## adsorbate-free Rh(111), reaction TiCl3* → TiCl2* + Cl* (further dissociation; following TiCl4 → TiCl3* + Cl*; the grafted Ti is bonded to three Rh of the surface), 0.99 nm² surface cell
rev-vdW-DF2//r2SCAN+rVV10 results
remark: not checked against measurements; its electronic state is in doubt; r2SCAN+rVV10's magnetism here may be an artefact
activation energy: 0.15 eV
reverse barrier: 0.01 eV

## otherwise clean Si(001)-(2×1) with a Ge top layer, reaction AsH2* → AsH* + H* (decomposition of an adsorbed fragment; the group's H moves to a surface Ge atom that is three or more bonds from its site, and its As atom bonds to a surface Ge atom that is two bonds from its site) at the two atoms of one dimer (Ge-AsH2 and Ge-H), 2.36 nm² surface cell
HSE06-D3(BJ)//r2SCAN+rVV10 results
remark: r2SCAN+rVV10 missed its lab check on barriers; a lower path may exist; other bonds change too; the saddle covers only part of the step
activation energy: 2.18 eV